Computed values

With rev-vdW-DF2//r2SCAN+rVV10, we obtain for the reaction O-H* + HfCp2Me2 → O-Hf(C5H5)Me2* + CpH (HfCp2Me2 = bis(cyclopentadienyl)dimethylhafnium) on hydroxylated ZrO2(-111) in the monoclinic phase, with 4.5 bridging OH/nm² (1.33 nm² supercell) (remark: r2SCAN+rVV10 missed its lab check on barriers; a lower path may exist; includes a rearrangement of the surface) an activation energy from the adsorbed state of 0.87 eV.
Calculations on an unsupported 8-cation-layer (101) slab cleaved from ferroelectric o-HfO2 (Pca21) (polar axis along c, 1 O per surface replaced by 2 F each, per 36 Å² cell) with LDA on r2SCAN+rVV10 geometries (remark: not checked against measurements; it may have no barrier to the lower form; only metastable) yield a vacuum level on the side the polarization points toward minus that on the opposite side of -2.12 eV.